DFT results

model 2 of the a-SiO2/a-InGaZnO4 interface with a nearby O vacancy and added H, 6.6 Å into the amorphous InGaZnO4 from interface 1 by HISS (remark: one site in one model; one charge is only metastable; the glass itself may hold the carrier; the passivant doesn't stay bonded at the defect; includes a wider rearrangement of the stack; its depth differs with its charge; the same calculation in HSE06 missed its lab check) => Et − Ev (+3/+1), a-InGaZnO4 3.58 eV